Simulation summary

VRh6Pd [P4/mmm] / DFT-r2SCAN / shortest Rh–Rh bond length 2.64 Å / V–Rh nearest-neighbor distance 2.64 Å / Rh–Pd nearest-neighbor distance 2.69 Å
Fr2LiTaSe4 [Fddd] / r2SCAN+rVV10 / Ta–Se nearest-neighbor distance 2.40 Å / Li–Se nearest-neighbor distance 2.54 Å / Fr–Se nearest-neighbor distance 3.74 Å